compound & space group & functional & result \\
\hline
Mg2CrV3O11 & P-1 & r2SCAN+U & mean electron mass 6.60 electron masses \\
La$_8$NiAg$_2$ & C2/m & r²SCAN & interband ε2 (3 eV) 9.7; interband ε2 (5 eV) 4.0 \\
ordered AuIn$_{0.5}$Ga$_{0.5}$ & C2/m & r²SCAN & reflectance (450 nm) 86 %; reflectance (550 nm) 86 %; reflectance (633 nm) 83 %; reflectance (650 nm) 83 % \\
YScZr$_2$N$_4$ & Imma & r²SCAN & electrons per atom (filled shells, Y 4d) 1.7; band centre from the Fermi level (filled shells, Y 4d) -4.11 eV; electrons per atom (filled shells, Sc 3d) 1.5; band centre from the Fermi level (filled shells, Sc 3d) -3.74 eV; electrons per atom (filled shells, Zr 4d) 2.3; band centre from the Fermi level (filled shells, Zr 4d) -4.28 eV \\
Pd$_5$AuZn$_6$ & Cmmm & r²SCAN & energy of formation -0.5 eV per atom \\
MgMn$_4$O$_8$ & R$\bar{3}$m & r2SCAN+U shifted to the HSE06 gap & refractive index at long wavelengths 2.31; electronic permittivity 5.33; refractive index at 589 nm 2.56; birefringence at long wavelengths 0.383; birefringence at 589 nm 0.637; onset of direct absorption at 1 per μm 2.16 eV \\
Y6PN2S2 & C2/m & r²SCAN & plasma frequency 3.16 eV; rms Fermi velocity 4.50 ×10⁵ m/s; resistivity times mean free path 23.7 ×10⁻¹⁶ Ω m²; lowest plasma frequency 2.73 eV; highest plasma frequency 3.61 eV; resistivity times mean free path along best axis 18.9 ×10⁻¹⁶ Ω m² \\
Sc5SnTe5 & C2/m & r2SCAN+rVV10 & nearest neighbours (Sc–Sn) 2.87 Å; nearest neighbours (Sc–Te) 2.88 Å \\
Nb$_3$W(PO$_4$)$_6$ & R3 & r2SCAN+U & net moment 0.1 μB per atom \\
Y$_2$AgCuO$_4$ & P$\bar{6}$m2 & HSE & computed band gap 3.4 eV \\
Ga2SeS2 & Imm2 & r²SCAN & elastic constant (C44) 31.1 GPa; elastic constant (C55) 28.1 GPa; elastic constant (C66) 11.0 GPa \\
MgIn$_3$Sn$_3$ & R$\bar{3}$ & r²SCAN & nearest neighbours (In–In) 3.22 Å; nearest neighbours (Sn–Sn) 3.22 Å; nearest neighbours (Mg–Sn) 3.26 Å \\